Calculated properties

Compound & System & Functional & Remark & Ionization rate constant K_iz for Maxwellian electrons at T_e = 2 eV [m³/s] & Ionization rate constant K_iz for Maxwellian electrons at T_e = 3 eV [m³/s] & Ionization rate constant K_iz for Maxwellian electrons at T_e = 5 eV [m³/s] & Ionization rate constant K_iz for Maxwellian electrons at T_e = 10 eV [m³/s] \\
\hline
gaseous MoOCl(NEt2) & name: chloro(diethylamido)oxomolybdenum & binary-encounter-Bethe (BEB) theory on G0W0 levels//ωB97X-D3(BJ) & not checked against measurements; a ground state's spin is unsure & 7.1e-16 & 5.3e-15 & 3.3e-14 & 1.7e-13 \\
gaseous MoCp2F & name: bis(cyclopentadienyl)fluoromolybdenum & binary-encounter-Bethe (BEB) theory on G0W0 levels//ωB97X-D3(BJ) & not checked against measurements & 2.4e-15 & 1.2e-14 & 5.7e-14 & 2.5e-13 \\